First-principles data

ML BiOCl in contact with Ni (111) was studied in r2SCAN+rVV10, where its rigid work of separation equals 0.529 J/m², its interlayer spacing at the contact equals 2.45 Å, its contact work function equals 4.97 eV and its change in E_vac after adding the 2D layer equals -0.665 eV.
ML BiOBr in contact with Sb (0001) was studied in r2SCAN+rVV10, where its rigid work of separation equals 0.243 J/m², its interlayer spacing at the contact equals 3.12 Å, its contact work function equals 4.58 eV and its change in E_vac after adding the 2D layer equals 0.0917 eV.
Within r2SCAN+rVV10, monolayer MoTe2 on Cr(100) (remark: the sheet didn't stay whole) is found to have a rigid work of separation of 1.90 J/m², an interlayer spacing at the contact of 2.36 Å, a contact work function of 4.14 eV and a change in E_vac after adding the 2D layer of 0.156 eV.
Within r2SCAN+rVV10, ML TiS₃ in contact with Au (110) is found to have a rigid work of separation of 0.773 J/m², an interlayer spacing at the contact of 2.62 Å, a contact work function of 5.06 eV and a change in E_vac after adding the 2D layer of -0.125 eV.
ML GaTe in contact with ZrSiSe was studied in r2SCAN+rVV10, where its rigid work of separation equals 0.280 J/m², its interlayer spacing at the contact equals 3.40 Å, its contact work function equals 4.91 eV and its change in E_vac after adding the 2D layer equals -0.0640 eV.
ML GaSe in contact with Ni (111) was studied in r2SCAN+rVV10, where its rigid work of separation equals 0.932 J/m², its interlayer spacing at the contact equals 2.24 Å, its contact work function equals 4.97 eV and its change in E_vac after adding the 2D layer equals -0.751 eV.
Within r2SCAN+rVV10, ML GaS in contact with VTe₂ is found to have a rigid work of separation of 0.276 J/m², an interlayer spacing at the contact of 3.42 Å, a contact work function of 4.82 eV and a change in E_vac after adding the 2D layer of -0.0687 eV.
Within r2SCAN+rVV10, ML SnSe₂ in contact with Au (100) is found to have a rigid work of separation of 0.985 J/m², an interlayer spacing at the contact of 2.33 Å, a contact work function of 5.15 eV and a change in E_vac after adding the 2D layer of -0.115 eV.
ML BiOBr in contact with PtTe₂ was studied in r2SCAN+rVV10, where its rigid work of separation equals 0.220 J/m², its interlayer spacing at the contact equals 3.52 Å, its contact work function equals 4.39 eV and its change in E_vac after adding the 2D layer equals 0.205 eV.
ML ZrS₂ in contact with CoSi₂ (111) was studied in r2SCAN+rVV10, where its rigid work of separation equals 0.534 J/m², its interlayer spacing at the contact equals 2.51 Å, its contact work function equals 5.24 eV and its change in E_vac after adding the 2D layer equals 0.0345 eV.
ML HfS₂ in contact with As (0001) was studied in r2SCAN+rVV10, where its rigid work of separation equals 0.256 J/m², its interlayer spacing at the contact equals 3.29 Å, its contact work function equals 4.45 eV and its change in E_vac after adding the 2D layer equals 0.656 eV.
Within r2SCAN+rVV10, ML PtSe₂ in contact with WSi₂ (110) is found to have a rigid work of separation of 1.21 J/m², an interlayer spacing at the contact of 2.58 Å, a contact work function of 4.27 eV and a change in E_vac after adding the 2D layer of 0.624 eV.